When Zn₄P₃ [R3̄m, No. 166] is calculated with rev-vdW-DF2, the density is 5.040 g/cm³, the mean distance to the nearest neighbour is 2.448 Å, the lattice constant a is 3.727 Å, the lattice constant c is 29.12 Å and the mean distance from the Zn site to its first shell of neighbours is 2.533 Å.
We ran r²SCAN on SiWO₅ [Pmmm, No. 47] (external pressure of 8 GPa) and found that its density is 6.188 g/cm³, its mean distance to the nearest neighbour is 1.791 Å and its mean distance from the Si site to its 5 nearest neighbours is 1.801 Å.
When TiMnCo [Imma] is calculated with GGA-PBEsol, the density is 7.469 g/cm³, the mean distance to the nearest neighbour is 2.424 Å, the lattice constant a is 4.503 Å, the lattice constant b is 4.746 Å, the lattice constant c is 6.730 Å and the mean distance from the Ti site to its 16 nearest neighbours is 2.769 Å.
We ran GGA-PBEsol on MgSiN₂ [P6̄m2, No. 187] and found that its density is 3.389 g/cm³, its mean distance to the nearest neighbour is 1.955 Å, its lattice constant a is 3.387 Å, its lattice constant c is 3.966 Å and its mean distance from the Si site to its 5 nearest neighbours is 1.966 Å. In the lab, MgSiN2 (Pna21) shows a density of 3140 kg/m³ (ceramic, 300 K).